Simulation summary

HSE06 on r2SCAN+rVV10 geometries predicts that a 6-layer stack of MoS2 in AbA BcB AbA CaC AbA BcB stacking (sites lettered from the bottom, anions in capitals) (remark: not checked against measurements) has a proportion of the valence-band-edge state localised in layer 6 from the bottom of 2 %, an energy of the conduction band bottom at K with the top-side vacuum level set to zero of -4.320 eV, a share of the CBM partial charge density in layer 1 from the bottom of 0.00 %, a share of the CBM partial charge density in layer 2 from the bottom of 0.00 %, a share of the CBM partial charge density in layer 3 from the bottom of 0.00 % and a share of the CBM partial charge density in layer 4 from the bottom of 100 %.